1. barium diselenide (BaSe₂) in C2/c: HSE06 with spin–orbit coupling intrinsic carrier conc. (T = 900 K) 1.9e+16 per cm³
2. ZnGa2Te4 in P-42m: HSE06 with spin–orbit coupling intrinsic carrier conc. (T = 600 K) 7.4e+14 per cm³, intrinsic carrier conc. (T = 900 K) 5.6e+16 per cm³
3. BaAsF in Cmcm: HSE06 with spin–orbit coupling intrinsic carrier conc. (T = 300 K) 1.4e+21 per cm³, intrinsic carrier conc. (T = 600 K) 1.4e+21 per cm³, intrinsic carrier conc. (T = 900 K) 1.4e+21 per cm³
4. RbSb₂Se₄ in P1̄: r2SCAN with spin–orbit coupling (remark: The undoped crystal's own electrons and holes change the coefficient by 10 μV/K or more up to 10¹⁸ per cm³ at 900 K, and the second set's often at heavier doping and lower temperature too. Those values hang on the gap, and on giving electrons and holes the same relaxation time. r2SCAN usually makes a gap too narrow. HSE06 gives these bands a gap of 1.56 eV) intrinsic carrier conc. (T = 600 K) 1.1e+15 per cm³, intrinsic carrier conc. (T = 900 K) 1.2e+17 per cm³
5. HgCu₂SiTe₂S₂ in C2: HSE06 with spin–orbit coupling intrinsic carrier conc. (T = 600 K) 1.2e+15 per cm³, intrinsic carrier conc. (T = 900 K) 6.9e+16 per cm³
6. C₂₀H₁₂FeN₈Pd in P1̄: r2SCAN with spin–orbit coupling intrinsic carrier conc. (T = 900 K) 5.4e+16 per cm³
7. bismuth sulphide (Bi₂S₃) in R3̄c: HSE06 with spin–orbit coupling intrinsic carrier conc. (T = 600 K) 2.4e+16 per cm³, intrinsic carrier conc. (T = 900 K) 6.7e+17 per cm³
8. SmMgIn in P-62m: r2SCAN with spin–orbit coupling (remark: The undoped crystal's own electrons and holes change the coefficient by 10 μV/K or more up to 10²⁰ per cm³ at 300 K, up to 10²¹ at 600 K and up to 10²¹ at 900 K, and the second set's often at heavier doping and lower temperature too. Those values, of which some even have their sign reversed, hang on the overlap, and on giving electrons and holes the same relaxation time. r2SCAN can close a real gap. In the DFT code and without spin-orbit coupling, HSE06 gives these bands no gap) intrinsic carrier conc. (T = 300 K) 2.4e+20 per cm³, intrinsic carrier conc. (T = 600 K) 2.9e+20 per cm³, intrinsic carrier conc. (T = 900 K) 3.9e+20 per cm³